Calculated properties

| Compound | Symmetry | System | Method | Remark | Result | experimental value |
|---|---|---|---|---|---|---|
| tetragonal Zn2SeTe | P-4m2 | neutral Te_{Se}, 32-atom host supercell, chemical potentials taken from the elemental phases | PET-MAD-S 1.6 (machine-learned potential) | - | formation energy E_f 0.52 eV | - |
| monoclinic HfSn2SiO8 | C2 | - | DFT (PBE) | - | alloy formation enthalpy from the C2 parent compounds HfSi3O8 and HfSn3O8 17.61 meV/atom | - |
| tetragonal Rb2CaZnF6 | P4/mmm | neutral V_{F} (next to 1 Zn), calculated in a cell of 30 atoms | PBEsol+D3 | doubtful | cell spin magnetic moment 0.000 Bohr magnetons; largest on-site spin moment 0.000 Bohr magnetons | - |
| rhombohedral MgHgSe2 | R3m | - | r2SCAN meta-GGA | - | enthalpy of formation -0.84 eV per atom | - |
| trigonal Lu2O3 (lutetium oxide) | P-3m1 | (0001) surface plane, 11.3 Å thin film | PBE+D3 | - | calculated minimum direct band gap 3.890 eV | bulk Lu2O3 (cubic, Ia-3): band gap = 5.8 eV |
| Ge4BiSb3Te10 | Pm | - | DFT (PBE) | - | crystal density 6.005 g/cm³; mean nearest-neighbour distance 2.868 Å; length of lattice vector a 9.778 Å; lattice parameter b 6.021 Å; lattice constant c 10.06 Å; β (conventional cell) 91.85 degrees | - |
| hexagonal Ti2GaAs3 | P-6m2 | Cd_{Ga}, on 1 of 4 sublattice sites | MS2 | - | mean density of states in a window of roughly ±0.4 eV centred on EF 0.489 states/eV per atom | - |
| trigonal AlYO3 (11-20) | P3m1 | 6.6 Å thin film | DFT-LDA | - | electron affinity 1.76 eV | - |